First-principles data

At the PBEsol level, randomly distributed As_Cu substitutional defects in Cu (space group Fm3̄m) (concentration of 12.0 per 100 host sites) shows a shortest As–As distance of 2.63 Å, a shortest As–Cu distance of 2.38 Å and a shortest Cu–Cu distance of 2.43 Å.